First-principles data

transition-state theory on rev-vdW-DF2//r2SCAN+rVV10 predicts that the reaction HfCpCl3 → Hf(C5H5)Cl2* + Cl* (HfCpCl3 = trichloro(cyclopentadienyl)hafnium) at a full inhibitor layer of aniline (bound by aniline → C6H6N* + ½ H2; 1.9 per nm²) on bare Ru(0001) (1.57 nm² cell, gas at 10 Pa) (remark: not checked against measurements; an unconfirmed saddle; the inhibitors move aside, over an unknown barrier; with estimated vibrations) has a log10 of the rate constant of the reaction from the adsorbed state in s⁻¹ (250 °C) of -2.9.
transition-state theory on r2SCAN+rVV10 gives the reaction N-H* + HfCpCl3 → N-HfCl3* + CpH (HfCpCl3 = trichloro(cyclopentadienyl)hafnium) on amorphous Si$_{3}$N$_{4}$ film surface with NH$_{2}$ and NH site densities of 4.3 and 4.3 nm⁻², respectively (cell footprint 1.16 nm², gas pressure set to 10 Pa) (remark: this method missed its lab check on sticking probabilities; its edge-sharing tetrahedra may be unusually reactive; one patch of a glass that a learned potential made; the slab has a lower form; with estimated vibrations) a log10 of the net rate per site in s⁻¹, ignoring competing reactions (150 °C) of -7.7, a log10 of the net rate per site in s⁻¹, ignoring competing reactions (250 °C) of -6.5, a log10 of the net rate per site in s⁻¹, ignoring competing reactions (350 °C) of -6.0 and a log10 of the net rate per site in s⁻¹, ignoring competing reactions (450 °C) of -5.7.